First-principles data

Q: What does mTASK give for a Mn_{Ti} center in titanium disulfide (I4_1/amd, #141) (1/8 substitution)?
A: The calculated energy gap between occupied and unoccupied states is 0.000 eV.

Task: estimate the HISS result for Co3PdNi6(010) surface (P2_1/m, #11) (thickness t = 5.2 Å) (remark: doubtful).
Answer: vacuum work function 4.1 eV